Co2 O4 Pb1 Pd1 (space group P2/m, #10) by PET-MAD-S 1.6 (machine-learned potential) => VRH shear modulus G 70.68 GPa, aggregate Young's modulus Y (VRH) 187.7 GPa
Ge3S2Se (space group Immm) by MACE-MPA-0 (machine-learned potential) => ΔE_f -0.20 eV atom⁻¹
Nb1 Ta1 W2 (space group C2/c, #15) by optB88-vdW => volume 16.9 A^3/atom
Bi1 Ge1 In1 S4 (space group R3m, #160) by LDA => ΔE_f -0.46 eV atom⁻¹
Cs1 F6 Hg1 Ni1 (space group Imma, #74) by PBE+U => ΔE_f -2.16 eV atom⁻¹
NaSmS2 (space group P4/mmm) by PET-OMat-S (machine-learned potential) => single-crystal elastic constant C44 21.78 GPa, Poisson's ratio from the Hill-averaged bulk and shear moduli 0.266, v_L (polycrystal) 4.957 km/s, polycrystalline shear wave velocity 2.800 km/s, Debye temperature derived from elastic moduli 325.8 K
NbO2 (space group C2/m), +2.25% biaxial strain in the (001) plane by LAK (remark: doubtful: the average over energy may be far from the value at the Fermi level itself, and can even change the other way) => near-Fermi-level density of states (DOS, window half-width ≈ 0.4 eV) 0.286 states/eV per atom
Ga5 In1 N6 (space group Cm, #8), +2% biaxial strain parallel to (001), zero out-of-plane strain by GFN1-xTB (tight binding) => ΔE vs. the undeformed cell 7.147 meV per atom, avg. in-plane stress (+ = tension) 4.008 GPa
C1 Ta1 W1 (space group P3m1, #156) by LAK => near-Fermi-level density of states (DOS, window half-width ≈ 0.2 eV) 0.322 states/eV per atom, mean magnitude of the group velocity on the Fermi surface 6.900 10⁵ m/s
Cd1 S2 Sn1 (space group P3m1, #156) by GGA-PBEsol => volume 28.1 A^3/atom
SnZnO2 (space group P4mm) by PW91 => calculated E_gap 1.56 eV
Al2 Ga1 N3 (space group Cm, #8), uniaxial strain ε = -2.4% along [100] by SevenNet-l3i5 (machine-learned potential) => volume 10.8 A^3/atom